## CaMgS<sub>2</sub> (space group R-3m, #166)
phonons at Γ and the response to a field (r²SCAN+rVV10) results
total (electronic + ionic) dielectric constant passed to AMSET: 12.3
ħω_po: 47 meV

## Mg<sub>3</sub>SeS<sub>2</sub> (space group Cc, #9)
phonons at Γ and the response to a field (r²SCAN) results
total (electronic + ionic) dielectric constant passed to AMSET: 6.4
ħω_po: 50 meV

## PbLu<sub>2</sub>Te<sub>4</sub> (space group P2/m, #10)
phonons at Γ and the response to a field (r²SCAN+rVV10) results
total (electronic + ionic) dielectric constant passed to AMSET: 26.0
ħω_po: 15 meV

## dipotassium tritelluride (space group Pnma, #62)
phonons at Γ and the response to a field (r²SCAN+rVV10) results
total (electronic + ionic) dielectric constant passed to AMSET: 14.5
ħω_po: 16 meV